DFT results

MgCd4Te5 [I-4m2, tetragonal], -1% biaxial strain in the (001) plane by r2SCAN => lowest zone-centre optic mode frequency (negative when imaginary) 29.32 cm⁻¹
ZnSc2SnN4 [I-4] by PBEsol => lowest zone-centre optic mode frequency (negative when imaginary) 151.6 cm⁻¹
Y4PAsBi2 [P2/m, monoclinic] by r2SCAN => lowest zone-centre optic mode frequency (negative when imaginary) 67.09 cm⁻¹
HgZn4STe4 [R3m, rhombohedral], +0.5% uniaxial strain along [1-100] by PBEsol => lowest zone-centre optic mode frequency (negative when imaginary) 19.57 cm⁻¹
Ta2WVC4 [Amm2, orthorhombic] by PET-OMat-S (machine-learned potential) => lowest zone-centre optic mode frequency (negative when imaginary) 130.4 cm⁻¹
Li2NaZnF6 [I4/m] by r2SCAN => lowest zone-centre optic mode frequency (negative when imaginary) -217.3 cm⁻¹
Pb2ZnSnSe4 [P2/m, monoclinic] by MACE-MPA-0 (machine-learned potential) => lowest zone-centre optic mode frequency (negative when imaginary) -62.24 cm⁻¹
In2Al3AsSb4 [R3m] by r2SCAN => lowest zone-centre optic mode frequency (negative when imaginary) 30.00 cm⁻¹
V2MoN3 [R32, rhombohedral] by PET-MAD-S 1.6 (machine-learned potential) => lowest zone-centre optic mode frequency (negative when imaginary) 286.0 cm⁻¹
Ba2SrInN [P4/mmm, tetragonal] by PBEsol => lowest zone-centre optic mode frequency (negative when imaginary) -118.7 cm⁻¹
SrRuZnH6 [R3m, rhombohedral], on the lattice of SrRuCdH6 by PET-OMat-S+D3(BJ) (machine-learned potential) => lowest zone-centre optic mode frequency (negative when imaginary) 61.08 cm⁻¹
Cs2AgAs [Cmcm, orthorhombic], +4.5% biaxial strain in the (001) plane, other dimensions held by r2SCAN => lowest zone-centre optic mode frequency (negative when imaginary) 30.27 cm⁻¹
CdInGaTe4 [I-4, tetragonal] by r2SCAN => lowest zone-centre optic mode frequency (negative when imaginary) 48.55 cm⁻¹
AgCu4Al3 [P3m1, trigonal] by MACE-MPA-0 (machine-learned potential) => lowest zone-centre optic mode frequency (negative when imaginary) 37.77 cm⁻¹
LiMoOsAl [F-43m, cubic], +1.2% biaxial strain in the (001) plane by HSE06 => lowest zone-centre optic mode frequency (negative when imaginary) 167.7 cm⁻¹
LaAlIn2O6 [R-3] by r2SCAN => lowest zone-centre optic mode frequency (negative when imaginary) 103.7 cm⁻¹, direction-averaged optical dielectric constant 3.748, long-wavelength refractive index n∞ averaged over polarisation directions 1.936
MgAlGaO4 [Imma, orthorhombic] by PBEsol => lowest zone-centre optic mode frequency (negative when imaginary) 203.3 cm⁻¹, average lattice thermal conductivity at 300 K 36.80 W/mK, average κL at 300 K (isotopically pure) 37.56 W/mK
Ta3Pd2 [I4/mmm, tetragonal], +2% biaxial strain in the (001) plane by HSE06 => lowest zone-centre optic mode frequency (negative when imaginary) 96.97 cm⁻¹
MoPt2-type CrNi2 by r2SCAN => lowest zone-centre optic mode frequency (negative when imaginary) 183.5 cm⁻¹
NbIrCo [P6_3/mmc, hexagonal], +3.6% uniaxial strain along [11-20], other dimensions held by PBEsol => lowest zone-centre optic mode frequency (negative when imaginary) 77.15 cm⁻¹
MgWRh2 [P4/mmm, tetragonal], +3% biaxial strain in the (100) plane by HSE06 => lowest zone-centre optic mode frequency (negative when imaginary) 117.2 cm⁻¹
TaO [R-3m, rhombohedral], at 8 GPa by r2SCAN => lowest zone-centre optic mode frequency (negative when imaginary) 222.9 cm⁻¹
Hg5ZnS2Te4 [P3m1, trigonal] by r2SCAN => lowest zone-centre optic mode frequency (negative when imaginary) 12.25 cm⁻¹
Ba2LaNbO6 [C2/m], -1% uniaxial strain along [100] by LC-ωPBE => lowest zone-centre optic mode frequency (negative when imaginary) 62.22 cm⁻¹
Rb2HfF4Cl2 [C2/m] by HSE06 => lowest zone-centre optic mode frequency (negative when imaginary) 36.10 cm⁻¹
CaMg3Se4 [Cm, monoclinic], -2.4% uniaxial strain along [010] by r2SCAN => lowest zone-centre optic mode frequency (negative when imaginary) 37.54 cm⁻¹, direction-averaged optical dielectric constant 4.147, long-wavelength refractive index n∞ averaged over polarisation directions 2.036
KLa2TaS4O2 [P-1, triclinic] by r2SCAN => lowest zone-centre optic mode frequency (negative when imaginary) 53.14 cm⁻¹, direction-averaged optical dielectric constant 5.580, long-wavelength refractive index n∞ averaged over polarisation directions 2.362
MgPd2Cu [Fm-3m] by r2SCAN => lowest zone-centre optic mode frequency (negative when imaginary) 144.2 cm⁻¹
Pb4SnS3Se2 [Imm2, orthorhombic] by r2SCAN => lowest zone-centre optic mode frequency (negative when imaginary) -119.7 cm⁻¹
Zr2N2Se [P63/mmc], -0.5% biaxial strain in the (0001) plane by PET-OMAD-S+D3(BJ) (machine-learned potential) => lowest zone-centre optic mode frequency (negative when imaginary) 80.51 cm⁻¹
ScO2 [P-1], +3% uniaxial strain along [001], other dimensions held by PBEsol => lowest zone-centre optic mode frequency (negative when imaginary) 61.64 cm⁻¹
Ag2PbSiS2Se2 [C2, monoclinic] by r2SCAN => lowest zone-centre optic mode frequency (negative when imaginary) 30.58 cm⁻¹, direction-averaged optical dielectric constant 8.001, long-wavelength refractive index n∞ averaged over polarisation directions 2.829